With r2SCAN+rVV10, we obtain for SrCaCdAs2 (space group Cmc2_1, No. 36) a closest Cd–As contact distance of 2.67 angstrom, a closest Ca–As contact distance of 2.93 angstrom and a closest Sr–As contact distance of 3.11 angstrom.
With r2SCAN+rVV10, we obtain for K2PtTe2 (space group Immm) a closest Pt–Te contact distance of 2.65 angstrom and a closest K–Pt contact distance of 3.49 angstrom.
Calculations on Tl5Br4F (space group I4/mmm, No. 139) with r2SCAN+rVV10 yield a closest Tl–F contact distance of 2.65 angstrom and a closest Tl–Br contact distance of 3.22 angstrom.
Calculations on Ba2InBiAs (space group P2_1/m, No. 11) with r2SCAN+rVV10 yield a closest In–As contact distance of 2.57 angstrom, a closest In–Bi contact distance of 2.94 angstrom and a closest Ba–As contact distance of 3.12 angstrom.
Calculations on ZrNi2Zn3 (space group P6/mmm, No. 191) with r2SCAN yield a closest Zn–Zn contact distance of 2.44 angstrom, a closest Ni–Zn contact distance of 2.47 angstrom and a closest Zr–Ni contact distance of 2.82 angstrom.
Calculations on Cs3SrHg2F9 (space group P-3m1, No. 164) with r2SCAN yield a closest Hg–F contact distance of 2.29 angstrom, a closest Sr–F contact distance of 2.37 angstrom and a closest Cs–F contact distance of 3.22 angstrom.
With r2SCAN, we obtain for BaRhIrB2 (space group I-4m2, No. 119) a closest Ir–B contact distance of 2.11 angstrom, a closest Rh–B contact distance of 2.11 angstrom and a closest Ba–Rh contact distance of 3.47 angstrom.
With r2SCAN, we obtain for HfSnAs2 (space group P-6m2) a closest Hf–As contact distance of 2.68 angstrom and a closest Sn–As contact distance of 2.85 angstrom.
With r2SCAN, we obtain for Ta2CoP (space group P2_1/m, No. 11) a closest Co–P contact distance of 2.20 angstrom, a closest Ta–Co contact distance of 2.55 angstrom and a closest Ta–P contact distance of 2.57 angstrom.
With r2SCAN+rVV10, we obtain for Au2BiSb3 (space group R-3) a closest Au–Sb contact distance of 2.79 angstrom and a closest Au–Bi contact distance of 2.82 angstrom.
With r2SCAN, we obtain for La3NiIr2Sn3 (space group P-62m, No. 189) a closest Ni–Sn contact distance of 2.76 angstrom, a closest Ir–Sn contact distance of 2.92 angstrom and a closest La–Ir contact distance of 3.07 angstrom.
Calculations on AuSe4S2Cl2 (space group P-1, No. 2) with r2SCAN+rVV10 yield a closest Se–S contact distance of 2.20 angstrom and a closest Au–Cl contact distance of 2.44 angstrom.
With r2SCAN, we obtain for KFeNpN3 (space group P-1) a closest Fe–N contact distance of 1.89 angstrom, a closest Np–N contact distance of 2.01 angstrom and a closest K–N contact distance of 2.93 angstrom.
Calculations on Mg2HfPt9 (space group P4/mmm, No. 123) with r2SCAN yield a closest Mg–Pt contact distance of 2.76 angstrom, a closest Pt–Pt contact distance of 2.78 angstrom and a closest Hf–Pt contact distance of 2.80 angstrom.
With r2SCAN+U, we obtain for KCdPuBr6 (space group P-31c, No. 163) a closest Cd–Br contact distance of 2.79 angstrom, a closest Pu–Br contact distance of 2.89 angstrom and a closest K–Br contact distance of 3.30 angstrom.
With r2SCAN+rVV10, we obtain for In2HfBr6 (space group R-3, No. 148) a closest Hf–Br contact distance of 2.61 angstrom and a closest In–Br contact distance of 3.31 angstrom.
Calculations on Sr3Ca5Mn7FeO24 (space group Cm, No. 8) with r2SCAN+U yield a closest Mn–O contact distance of 1.87 angstrom, a closest Fe–O contact distance of 1.88 angstrom, a closest Ca–O contact distance of 2.34 angstrom and a closest Sr–O contact distance of 2.53 angstrom.
Calculations on ScNi3Zn2 (space group P6/mmm, No. 191) with r2SCAN yield a closest Ni–Zn contact distance of 2.39 angstrom and a closest Sc–Zn contact distance of 2.86 angstrom.
Calculations on Mg6PdPt2 (space group P-3m1) with r2SCAN yield a closest Mg–Pd contact distance of 2.55 angstrom and a closest Mg–Pt contact distance of 2.68 angstrom.
Calculations on V2PdN (space group R3m, No. 160) with r2SCAN yield a closest V–N contact distance of 1.97 angstrom and a closest V–Pd contact distance of 2.71 angstrom.
With r2SCAN, we obtain for YIr12B6 (space group R-3m, No. 166) a closest Ir–B contact distance of 2.21 angstrom and a closest Y–Ir contact distance of 3.27 angstrom.
Calculations on Y6IrIn2 (space group Amm2) with r2SCAN yield a closest Y–Ir contact distance of 2.82 angstrom and a closest Y–In contact distance of 3.27 angstrom.
Calculations on Sc5ZrIn2 (space group Pbam, No. 55) with r2SCAN yield a closest Sc–In contact distance of 3.18 angstrom and a closest Sc–Zr contact distance of 3.18 angstrom.
With r2SCAN+rVV10, we obtain for C12H17OP (space group P21) a closest C–H contact distance of 1.08 angstrom, a closest C–C contact distance of 1.39 angstrom and a closest P–O contact distance of 1.50 angstrom.